Simulation summary

Formula & Symmetry & System & Theory & Remark & Result \\
\hline
the aqueous oxidation of the Si-Si bond of SiH(SiH3)2-SiH3 (a cluster model of silicon) by H2O2 & - & 6 further explicit waters, etchant at 1 mol/L, an alternative to the lowest path found, one-step oxidation & ωB97M-V/SMD//B3LYP-D4 & this method missed its lab check & Gibbs free energy of activation ΔG‡ at 25 °C for the greatest climb from the reactants or any previously reached minimum 127.3 kJ mol⁻¹ \\
hafnon (HfSiO$_4$) & - & complex formed by substitutional P on the Si site and interstitial H, charge 0, atom: Hf with 8 O at 2.10 to 2.29 Å, 3.1 Å from the defect & HSE06 ΔSCF on r2SCAN geometries & such values missed their lab check, which had only other elements; the frozen core may make Hf's shifts 10 to 20% too large & Hf 4f core-electron binding energy shift (ΔCEBE) relative to the pristine lattice -0.28 eV \\
gaseous S(OiPr)2 & - & name: diisopropoxosulfur & binary-encounter-Bethe (BEB) theory on G0W0 levels//ωB97X-D3(BJ) & not checked against measurements & k$_{ion}$ (Maxwellian electrons, k$_{BT}$ = 2 eV) 5.6e-16 m³/s; k$_{ion}$ (Maxwellian electrons, k$_{BT}$ = 3 eV) 4.5e-15 m³/s; k$_{ion}$ (Maxwellian electrons, k$_{BT}$ = 5 eV) 3e-14 m³/s; k$_{ion}$ (Maxwellian electrons, k$_{BT}$ = 10 eV) 1.6e-13 m³/s \\
SiC & F-43m & Mg on Si's site at the C core of the Lomer edge dislocation, Burgers vector 1/2⟨110⟩, line along ⟨110⟩, glide plane (001), core structure: 5/7 ring, one defect per 12.3 Å of line & HSE06 on r2SCAN geometries & not checked against measurements; the crystal between the cell's cores is strongly sheared & thermodynamically stable defect charge state at the core, midgap Fermi level -1 e; thermodynamically stable defect charge state in bulk, midgap Fermi level -1 e; charge transition level ε(-1/-2) at the dislocation core, relative to the bulk VBM 1.16 eV; bulk defect level (+1/0) above E$_v$ 0.48 eV; bulk defect level (0/-1) above E$_v$ 0.80 eV; bulk defect level (-1/-2) above E$_v$ 1.29 eV \\
bare Al(111) & - & reaction SiH3(NiPr2) → SiH3* + NiPr2* (dissociative adsorption), 1.10 nm² cell & r2SCAN+rVV10 & this method missed its lab check on barriers; a higher saddle may lie on the way; a lower path may exist & activation energy from the adsorbed state 1.02 eV; apparent activation energy (TS relative to the separated reactants) 0.50 eV; activation energy of the reverse reaction 0.08 eV; overall energy barrier (largest rise from any state to a later one) 1.02 eV \\
hexagonal La$_2$O$_3$ & - & complex formed by substitutional Si on the La site and the O self-interstitial, charge +2, spin 1/2, about Cs symmetry, nucleus: O with 1 O at 1.32 Å and 2 La at 2.59 Å, part of the defect and with the most spin & PBEsol on HSE06 geometries & - & ¹⁷O isotropic hyperfine coupling constant -21.2 MHz; A$_{dip}$(¹⁷O) (A∥ = A$_{iso}$ + 2A_dip) -81.5 MHz; ¹⁷O quadrupole coupling constant 14.6 MHz; Voronoi spin population of the atom 0.473 electrons \\
hydroxylated MgO(111), with 13.1 bridging OH per nm² & - & recoil ejection of OH from the surface, kick along the outward normal to the group OH as a whole, which has 3 O-Mg bonds to the surface and whose O lies 0.96 Å below the highest atom, 0.91 nm² cell at 0 K, one trajectory after a recoil of 6.9 eV & r2SCAN molecular dynamics & the fragment may still share charge with the slab where its flight was stopped & max. displacement in the slab as the OH group gets clear 0.22 Å \\
gas-phase dissociative ionization e⁻ + Ni(CO)2(NCMe) → Ni(CO)(NCMe)⁺ + CO + 2 e⁻ & - & NCMe: acetonitrile & r2SCAN-D4//ωB97X-D3(BJ) & not checked against measurements & thermochemical onset at 0 K 8.50 eV \\
gas-phase formation of SnF$_4$ and HCl from SnClF$_3$ and HF by protonolysis & - & - & transition-state theory with Eckart tunneling on PW6B95-D3(BJ)//ωB97X-D3(BJ) & the same calculation in ωB97M-V missed its lab check on rates & log10 k$_{HPL}$ at 100 °C (k in cm³/molecule/s) -20.6; log10 k$_{HPL}$ at 200 °C (k in cm³/molecule/s) -19.1; log10 k$_{HPL}$ at 300 °C (k in cm³/molecule/s) -18.0; log10 k$_{HPL}$ at 400 °C (k in cm³/molecule/s) -17.2 \\
a-In–Ga–Zn–O with cation ratio In:Ga:Zn = 4:1:1 & - & O atom (bonded to 1 In, 1 Ga and 2 Zn; 3.11 Å from the defect) at an O vacancy (charge +2; the missing O was bonded to 2 In, 1 Ga and 1 Zn; nearest metals Zn at 2.2 Å, Ga at 2.3 Å, In at 2.5 Å, In at 2.5 Å and Ga at 3.2 Å) & LAK on r2SCAN geometries & such values missed their lab check; a learned potential made the glass; includes a lasting rearrangement of the glass; the sign means little, as η is near 1 & C_Q (e²qQ/h) of ¹⁷O -2.78 MHz \\
InGaZnO$_4$ quenched into the amorphous state at 3 K ps⁻¹ & - & O atom (bonded to 3 In and 1 Zn; 3.06 Å from the defect) at interstitial H (charge +1; as a hydroxyl; nearest metals Ga at 2.5 Å, In at 2.7 Å, Ga at 2.9 Å, In at 3.1 Å and Zn at 3.1 Å) & HSE06 on r2SCAN geometries & such values missed their lab check; a learned potential made the glass & C_Q (e²qQ/h) of ¹⁷O -2.38 MHz \\
OH-terminated α-cristobalite SiO$_2$(101) with 4.9 OH nm⁻² as single silanols & - & reaction Ge-O-H* + GaMe3 → Ge-O-GaMe2* + CH4 (next cycle's ligand exchange; following O-H* + GeCl4 → O-GeCl3* + HCl and then O-GeCl3* + H2O → O-GeCl2(OH)* + HCl and then O-GeCl2(OH)* + H2O → O-GeCl(OH)2* + HCl and then O-GeCl(OH)2* + H2O → O-Ge(OH)3* + HCl; the grafted Ge is bonded to one O of the surface), periodic cell with a 1.63 nm² cross section & transition-state theory on HSE06-D3(BJ)//r2SCAN+rVV10 with a CCSD(T) cluster correction & r2SCAN+rVV10 missed its lab check on barriers & common logarithm of the reaction rate in s⁻¹ per open site under 1 Torr of reactant gas at 100 °C -0.4; common logarithm of the reaction rate in s⁻¹ per open site under 1 Torr of reactant gas at 200 °C -0.3; common logarithm of the reaction rate in s⁻¹ per open site under 1 Torr of reactant gas at 300 °C -0.2; common logarithm of the reaction rate in s⁻¹ per open site under 1 Torr of reactant gas at 400 °C -0.2; decadic logarithm of the unimolecular rate constant (s⁻¹) for reaction of the adsorbed complex at 100 °C 1.5; decadic logarithm of the unimolecular rate constant (s⁻¹) for reaction of the adsorbed complex at 200 °C 3.9 \\
gas-phase dissociative electron attachment e⁻ + SnMe3(NiPr2) → SnMe2(NiPr2) + CH3⁻ & - & - & r2SCAN-D4//ωB97X-D3(BJ) & not checked against measurements & thermochemical onset at 0 K 2.59 eV \\
beta-Ga$_2$O$_3$ & - & complex formed by interstitial H and the O self-interstitial, total magnetic moment 1 μB for q = 0 and 0 μB for q = -1, metastable configuration at q = -1 & HSE06 & one charge is never the lowest (negative U); the host also self-traps holes; from an extrapolated curve; such barriers missed their lab check, and real ones can be far lower & classical hole capture barrier at charge -1 from the configuration coordinate diagram 0.17 eV \\
a-In–Ga–Zn–O with cation ratio In:Ga:Zn = 5:1:6 & - & Zn atom (bonded to 4 O at 1.94 to 2.17 Å), non-defective cell, melt-quench realization 7 & HSE06 on r2SCAN geometries & such values missed their lab check; a learned potential made the glass; the sign means little, as η is near 1 & QCC C_Q for Zn-67 25.6 MHz \\
wurtzite ZnO & P63mc & Sb on Zn's site, charge +2, 1 unpaired electron, no free-carrier scattering, 1e20 defects/cm³ & HSE06 (partly with r2SCAN force constants) + T-matrix and Boltzmann transport & the same calculation in r2SCAN missed its lab check on dopants that give free carriers; leaves out scattering by the defect's spin or reorientation; the longest shear waves are probably too slow & mean inverse phonon lifetime at 0.5 THz from the defect mass difference alone 0.0083 ns⁻¹; mean inverse phonon lifetime at 1 THz from the defect mass difference alone 0.14 ns⁻¹ \\